DFT results

crystal	space group	case	functional	remark	mean electron mass [m_e]
CsHgSbCl6	P312, #149	-	DFT-r2SCAN	-	1.34
Al3N2P	Cmc21	-	DFT-PBEsol	-	0.38
Ag4SiGeS6	P1, #1	+2% uniaxial strain along [100], other dimensions held	DFT-r2SCAN	-	0.21
monoclinic ferrocene (C10H10Fe)	-	at 4 GPa	r2SCAN+D3(BJ)	-	2.58
C4H12Si	Pnma, #62	-	HISS	-	0.61
LiH3O2	C2/m	-0.75% biaxial strain in the (001) plane	r2SCAN+D3(BJ)	-	0.55
CdSbO2F	P2_1/m, #11	+1% uniaxial strain along [010]	rev-vdW-DF2	-	1.23
KRb2Ag3O6	C2/m	C2/m order with 67% unlike pairs	vdW-DF-cx	-	0.75
Hf4O4TeS3	Amm2, #38	-	rev-vdW-DF2	doubtful	0.38
KAuCdS2	P2/c, #13	-	DFT-r2SCAN	-	0.43
zircon-type YVO4	-	-	SCAN	-	1.15
CCl3F3Si	C2/m, #12	+2.4% uniaxial strain along [100], other dimensions held	r2SCAN+D3(BJ)	-	2.11
CdMg3Se2Te2	R3m	-	DFT-PBEsol	-	0.14
CdSnSi2O7	C2, #5	-	DFT-r2SCAN	-	0.38
Ba2UAu2S5	C2/m	-	DFT-r2SCAN	doubtful: the cell isn't fully relaxed	2.74
C8H12S4	P-1, #2	-	BEEF-vdW	doubtful	2.88